Si0.5Ge0.5(100)-(2×1), with one H on each dimer atom, etch step (*Ge)2(*SiH)Ge• + CCl4(g) → (*Ge)2(*SiH)GeCl + CCl3(g) (the dangling bond taking Cl from CCl4), 1.22 nm² cell | HSE06-D3(BJ)//r2SCAN+rVV10 (remark: its k-points omit Γ, so the gap may be too wide; one random arrangement of the alloy) | lowest unoccupied energy level of the slab relative to vacuum after the reaction step and removal of any gaseous product -3.55 eV